When In4TeS3 (Pm) is calculated with WC (remark: doubtful: it includes the strain energy of another functional's geometry), the energy of formation is -0.44 eV/atom.